Computed values

Calculations on an intermediate of the gas-phase ligand exchange AlF3 + Al(N(CH3)2)3 → Al(N(CH3)2)F2 + Al(N(CH3)2)2F (singlet, with both the old and the new bonds) with r²SCAN-D4//ωB97X-D3(BJ) (remark: not checked against measurements) yield a H − H(separated reactants) at 298 K of -241.2 kJ mol⁻¹. With r²SCAN+rVV10, we obtain for a surface N atom (bonded to H and Si, and to Sb of the adsorbate; accepting an H bond from N, donating an H bond to N; level with the adsorbate-free surface's top heavy atom) beside the adsorbed product of the step N-H* + SbCl3 → N-SbCl2* + HCl on β-Si3N4(0001) (6.0 NH2/nm², 6.0 NH/nm²) (coverage 0.67 per nm²) (remark: the product may have lower forms) a N-H bond distance of 1.02 Å, a N-Si bond distance of 1.73 Å, a length of the N-Sb bond to the adsorbed species of 1.97 Å, a length of the hydrogen bond accepted from nitrogen, measured between H and the acceptor of 2.39 Å and a donated H-bond length (H···N) of 2.09 Å. With r²SCAN+rVV10, we obtain for one H2O molecule in GeO2 in the amorphous state (at one cell's bottleneck, centred 2.72 Å from the nearest atom of the undisturbed glass, closest contact H to O 1.99 Å, at the transition state) (remark: a learned potential made the glass; what the saddle joins is unconfirmed; one of the path's saddles is unconfirmed, so the barrier may be too low; a lower path may be missing) a harmonic vibrational frequency of the guest's 7th highest mode with the glass atoms frozen of 160 cm^-1 and a harmonic vibrational frequency of the guest's 8th highest mode with the glass atoms frozen of 120 cm^-1. With rev-vdW-DF2, we obtain for BH2OC(CF3)(CHC(CF3)(O))* → BHOC(CF3)(CHC(CF3)(O))* + H* on Ir(100) a length of the breaking B-H bond in the transition state of 1.63 Å, a rigid-slab imaginary frequency at the first-order saddle point, given as a positive number of 355 cm^-1 and a net adsorbate charge at the transition state from Bader analysis of -0.93 e. Calculations on a surface Ga atom (bonded to 3 O, and to N of the adsorbate; 0.1 Å below the adsorbate-free surface's top heavy atom) beside intact adsorbed aniline on pristine β-Ga2O3(010) (coverage 0.73 per nm²) with r²SCAN ΔSCF on r²SCAN+rVV10 geometries (remark: its lab check passed, but had no case like this; the surface is metastable, as it has a lower form; its calibration, in a metal, may not carry over) yield a BE(Ga 2p3/2) relative to E_vac of the surface prior to adsorption (single-line experimental calibration) of 1122.97 eV. Calculations on Li on Al's site next to Mg on Al's site in wurtzite AlN [P63mc] (charge -1, spin 1, about Cs symmetry, nucleus: N with 3 Al at 1.82 to 1.85 Å and 1 Li at 1.92 Å, 3.23 Å from the atom with the most spin, mean of 2 alike) with DD-PBE0 on HSE06 geometries yield an a_iso(¹⁴N) of 2.45 MHz, a dipolar hyperfine coupling T of ¹⁴N (A∥ = A_iso + 2T) of 1.37 MHz, an e²Qq/h (¹⁴N) of -0.53 MHz and a net spin within the atom's Voronoi cell of 0.064 electrons. With rev-vdW-DF2, we obtain for decomposition of adsorbed Hf(NH3)I2 to adsorbed HfI2 and adsorbed NH3 on Hf/N-terminated HfN(100) (remark: this method missed its lab check) an ETS − EIS, with the adsorbed reactant as initial state of 0.63 eV. Calculations on the reaction AsH2C(CH3)3(g) → AsHC(CH3)3* + H* (dissociative adsorption; AsHC(CH3)3 goes to the Ge atom and H to the Sn atom) at the two atoms of one dimer (bare Ge and bare Sn) on Ge(001)-(2×1):H surface, apart from the reacting sites (2.56 nm² cell) with transition-state theory on HSE06-D3(BJ)//r²SCAN+rVV10 with a ωB97M-V cluster correction (remark: r2SCAN+rVV10 missed its lab check on barriers) yield a log10 k_ads→TS (k in s⁻¹) at 300 °C of 2.5, a log10 k_ads→TS (k in s⁻¹) at 400 °C of 4.0 and a log10 k_ads→TS (k in s⁻¹) at 500 °C of 5.1. With DFT-HSE06, we obtain for a complex of Al incorporated on the Ga sublattice and a missing Ga atom in hexagonal GaN (net spin 3 μB at charge 0 and 2 μB at charge -1) (remark: the spin is unsure) a ΔQ (0/-1) of 1.63 amu^½ Å and a ΔR_max between charge states 0 and -1 of 0.11 Å. Calculations on the reaction O-H* + LaCp3 → O-La(C5H5)2* + CpH (first ligand exchange) on α-cristobalite SiO2(101) with a single-silanol surface concentration of 4.9 × 10¹⁴ cm⁻² (1.63 nm² cell) with r²SCAN+rVV10 yield a ΔZPE (adsorbed reactants → transition state) of -0.14 eV, a zero-point energy of the transition state relative to that of the isolated reactants of -0.13 eV, a ZPE correction to E_ads (before reaction) of 0.01 eV and a ZPE contribution to ΔE_rxn (separated products relative to separated reactants) of -0.03 eV. With r²SCAN-D4//rev-vdW-DF2, we obtain for solid Al2(OSiMe3)2Cl4 (molecular crystal, space group P21/c, 2 formula units per primitive cell) (remark: the same calculation in rev-vdW-DF2 missed its lab check on differences between like compounds; melting and decomposition are ignored; this method overstates metal-organics' vapor pressures, on average over tenfold) a decadic logarithm of the saturation pressure p_sat in Pa at 25 °C of 0.9. With DFT-HSE06, we obtain for a complex of Sc incorporated on the Hf sublattice and Ti incorporated on the Hf sublattice in baddeleyite-type HfO2 (charge 0, spin 1/2, about C1 symmetry, nucleus: Hf with 7 O at 2.03 to 2.22 Å, 2.15 Å from the atom with the most spin) (remark: a lower, rearranged state exists; the isotropic part lacks core polarization) an isotropic hyperfine coupling constant of ¹⁷⁷Hf of -18.0 MHz and a dipolar ¹⁷⁷Hf hyperfine coupling constant T (A∥ = a_iso + 2T) of -0.69 MHz. With LAK ΔSCF on r²SCAN geometries, we obtain for the nearest metal to an H on metal at an O vacancy holding one H (charge +1) in amorphous In-Ga-Zn-O (In:Ga:Zn = 2:3:1) (remark: not checked against measurements; a learned potential made the glass; some sites include a lasting rearrangement of the glass) a 1σ scatter in ΔEB(Ga 2p) over 20 sites where the atom is Ga of 0.29 eV. With r²SCAN on HSE06 geometries, we obtain for a complex of C incorporated on the O sublattice and W incorporated on the Hf sublattice in HfZrO4 (hafnium zirconium oxide) [#7] (polar orthorhombic phase, Hf and Zr in alternate (001) planes, charge -1, spin 1/2, on the O site with 1 Hf and 2 Zr at a mean 2.11 Å, about C1 symmetry, nucleus: Zr with 6 O at 2.10 to 2.28 Å and 1 C at 2.15 Å, 3.53 Å from the atom with the most spin) (remark: not checked against measurements) a quadrupolar coupling constant of ⁹¹Zr of -22.9 MHz. Calculations on the reactant complex of the gas-phase insertion MoOCl3 + SiF2 → MoO(SiClF2)Cl2 (doublet) with r²SCAN-D4//ωB97X-D3(BJ) (remark: not checked against measurements) yield a H − H(separated reactants) at 298 K of -50.2 kJ mol⁻¹. With r²SCAN molecular dynamics, we obtain for one impact of a neutral 25 eV Ne atom on p(2×2)-reconstructed clean Si(100) with buckled dimers (incident along the normal, on a line that passes 1.79 Å from Si at the top and 0.84 Å from Si 1.4 Å below the top, slab at 0 K) (remark: one trajectory, not a mean) a final kinetic energy of the remaining atoms after 562 fs of 6.30 eV, an increase in potential energy at the end of the 562 fs run of 6.85 eV and an energy extracted by the damping forces emulating the rest of the solid over the whole 562 fs run of 8.93 eV.